DFT results

Formula; Symmetry; Method; Result
PtPd2NiSi2; P3m1; PET-OMat-S (machine-learned potential); cell volume per atom 14.6 Å^3/atom
TaW2N3; P-6m2; PET-OMAD-S (machine-learned potential); elastic stiffness constant C44 116.6 GPa